DFT results

compound; space group; case; method; remark; isotropic ⁵³Cr hyperfine coupling a [MHz]; axial ⁵³Cr hyperfine coupling b (A∥ = a + 2b) [MHz]
hexagonal lanthana; P-3m1, #164; Cr_La defect, charge -1, spin 2, about C1 symmetry, nucleus: Cr with 4 O at 2.00 to 2.11 Å, part of the defect and with the most spin; r2SCAN on HSE06 geometries; "transition-metal guests' couplings missed their lab check; the orbital term is left out, and may be large; in a test radical the isotropic part was over 25% off the all-electron value"; -6.15; -3.68
wurtzite GaN; P63mc; Cr on Ga's site, charge -1, spin 2, about C3v symmetry, nucleus: Cr with 4 N at 2.02 to 2.10 Å, part of the defect and with the most spin; DD-PBE0 on HSE06 geometries; "transition-metal guests' couplings missed their lab check; the orbital term is left out, and may be large"; 21.3; 6.53
sinoite (disilicon dinitride oxide); -; Cr_Si defect, charge -2, spin 2, about C1 symmetry, nucleus: Cr with 1 O at 1.90 Å and 3 N at 1.97 to 2.10 Å, part of the defect and with the most spin; r2SCAN on HSE06 geometries; "transition-metal guests' couplings missed their lab check; the orbital term is left out, and may be large; in a test radical the isotropic part was over 25% off the all-electron value"; 18.4; -4.85